Crystal & Space group & Case & Functional & Remark & Result \\
\hline
alpha-alumina & R-3c, rhombohedral & Al-site Be (BeAl), defect charge +2, C3 point symmetry & HSE06 at r²SCAN's lattice & the ground state's spin is unsure & mean distance from Be to 3 O neighbours (for the defect's Be) 1.582 Å \\
a-InGaZnO (In:Ga:Zn = 1:3:6) & - & Ga atom (bonded to 4 O; to 5 O without the defect; 3.36 Å from the defect) at interstitial H (charge -1; as a hydroxyl; nearest metals Zn at 2.5 Å, Zn at 2.6 Å, In at 2.7 Å, In at 2.8 Å and In at 3.1 Å) & HSE06 on r²SCAN geometries & such values missed their lab check; a learned potential made the glass; metals trap two of the electrons, and in HSE06 such forms are almost never as stable as charge +1 & quadrupole coupling C_Q of ⁷¹Ga -15.7 MHz \\
aluminum nitride & P6_3mc, hexagonal & ordered alloy formed by replacing 1 out of every 8 N atoms with O, wurtzite-type Al8N7O, charge-neutral Cm cell, (10-10)[-12-10] shear with the remaining stresses relaxed to zero & RPBE & the structure may change to another form before the highest stress; may be of another magnetic state; the cell distorts with no load, and only one orientation of that was followed & true shear stress (at 24.1% shear strain) 15.9 GPa; true shear stress (at 25.8% shear strain) 15.7 GPa; true shear stress (at 27.6% shear strain) 14.7 GPa \\
reaction Ir(C2H4)2(Cp)* + H* → Ir(C2H4)2* + CpH* on Ir(211) precovered with 5.5 H per nm² & - & in-plane cell area 1.82 nm² & optB88-vdW//rev-vdW-DF2 & the same calculation in rev-vdW-DF2 missed its lab check on clean surfaces' barriers; the clean surface was searched harder than the layer; an earlier saddle may be higher; the clean surface's cell may differ in width; the clean surface's value is doubtful & energy of the transition state less that on the clean surface, both relative to the gas 1.12 eV \\
gallium nitride & - & Cd-Sn pair (CdGa–SnGa), global-minimum configuration found for each charge state & DFT (r2SCAN) & not checked against measurements & relaxation volume (charge 0) 15.1 Å³; slope of the formation energy with tensile biaxial strain in the (001) plane (charge 0) -292 meV/%; slope of the formation energy with tensile strain under uniaxial stress along [100] (charge 0, minimum over orientations) -101 meV/%; slope of the formation energy with tensile strain under uniaxial stress along [100] (charge 0, maximum over orientations) -97 meV/% \\
gaseous La(tBu)Cl2 & - & name: (tert-butyl)dichlorolanthanum & binary-encounter-Bethe (BEB) theory on G0W0 levels//ωB97X-D3(BJ) & not checked against measurements & peak total electron-impact ionization cross section 25.1 Å²; electron energy at the peak of the ionization cross section 68 eV \\
a-InGaZnO (In:Ga:Zn = 2:1:3) & - & O atom (bonded to 2 In, 1 Ga and 1 Zn; 3.77 Å from the defect) at interstitial H (charge +1; as a hydroxyl; nearest metals Zn at 2.2 Å, Zn at 2.4 Å, Zn at 2.4 Å, Zn at 2.5 Å and Zn at 3.2 Å) & DFT (r2SCAN) & such values missed their lab check; a learned potential made the glass; includes a lasting rearrangement of the glass & quadrupole coupling C_Q of ¹⁷O -3.55 MHz; field-gradient asymmetry η 0.62 \\
gas-phase dissociative electron attachment e⁻ + AlCl2(dmae) → AlCl(dmae)⁻ + Cl & - & dmae: 2-dimethylaminoethoxo & CCSD(T)//ωB97X-D3(BJ) & not checked against measurements & thermochemical threshold energy at 0 K 4.39 eV \\
gas-phase protolysis Pt(CH3)3Cp + HI → Pt(CH3)3I + CpH & - & - & ωB97X-D3(BJ) & - & activation entropy at 298 K and 1 bar (from separated reactants, singlet path) -160.8 J/(mol K); zero-point contribution to the activation enthalpy (from separated reactants, singlet path) 3.3 kJ/mol \\
wurtzite ZnO & P63mc & Tc on Zn's site, charge +3, spin 1, about C3v symmetry, nucleus: O with 1 Tc at 1.98 Å and 3 Zn at 2.09 Å, 1.98 Å from the atom with the most spin & hybrid DFT (HSE06) & - & isotropic ¹⁷O hyperfine coupling a -3.36 MHz; axial ¹⁷O hyperfine coupling b (A∥ = a + 2b) 4.97 MHz; quadrupole coupling eQVzz/h of ¹⁷O -2.68 MHz; field-gradient asymmetry η 0.00; net spin on the atom (in its Voronoi cell) 0.109 electrons; net s spin on the atom (in its PAW sphere) 0.001 electrons \\
CH3O* → CH3* + O* on the Al-terminated NiAl(100) surface & - & - & RPBE//rev-vdW-DF2 & not checked against measurements & reaction energy (each species adsorbed separately) -1.26 eV \\
Mg and Mo co-doped wurtzite GaN (6.25% and 2.08% of cation sites, respectively) & - & zero external stress, single Ga44Mg3MoN48 SQS cell, concerted ferroelectric switching via layered hexagonal geometry & r²SCAN+rVV10 & not checked against measurements & switching barrier 411.8 meV per formula unit; energy of the reversed state relative to the start, with the dopants left in place -3.2 meV per formula unit; spontaneous polarization (half the charge switched along c) 132.5 μC/cm² \\
gaseous WO2S & - & name: dioxosulfidotungsten & G0W0@ωB97X-D3(BJ)//ωB97X-D3(BJ) & not checked against measurements & binding energy of occupied level 1 (counted from the highest, with levels of like energy grouped) 9.9 eV; binding energy of occupied level 2 (counted from the highest, with levels of like energy grouped) 10.5 eV; binding energy of occupied level 3 (counted from the highest, with levels of like energy grouped) 11.6 eV; binding energy of occupied level 4 (counted from the highest, with levels of like energy grouped) 11.7 eV; binding energy of occupied level 5 (counted from the highest, with levels of like energy grouped) 13.2 eV; binding energy of occupied level 6 (counted from the highest, with levels of like energy grouped) 13.4 eV \\
reaction AlCl* → Al* + Cl* on Al/Cu-terminated η2-CuAl(001) (axes b < c < a) & - & - & harmonic transition-state theory on r²SCAN+rVV10//rev-vdW-DF2 & the same calculation in rev-vdW-DF2 missed its lab check on barriers & log10 of the forward rate constant in s⁻¹ (200 °C) 7.8; log10 of the forward rate constant in s⁻¹ (300 °C) 8.7; log10 of the forward rate constant in s⁻¹ (400 °C) 9.2; log10 of the backward rate constant in s⁻¹ (300 °C, per site at unit coverages) 7.8; log10 of the reaction probability per collision from the gas (300 °C) 0.0 \\
ZrO2:Nd (Pca2₁, 6.25% cation-site substitution, 1.56% of O sites vacant for charge balance) & - & (111) film, biaxial strain ε = -2%, one Zr30Nd2O63 quasirandom cell, lowest-lying unconstrained +P to −P path found, 32 f.u. & HSE06 on r²SCAN+rVV10 geometries & not checked against measurements & switching barrier 27.6 meV per formula unit \\
one Cl atom on free-standing monolayer 1H-MoS2 with two S vacancies, one in each face and as close as they can be & - & - & RPBE-D3(0) on r²SCAN+rVV10 geometries & barely checked against measurements & binding energy (at its deepest site, against the free atom, positive if bound) 3.27 eV; energy relative to ½ Cl2 (at its deepest site) -1.97 eV; energy relative to an adatom on the pristine sheet (at its deepest site) -2.41 eV \\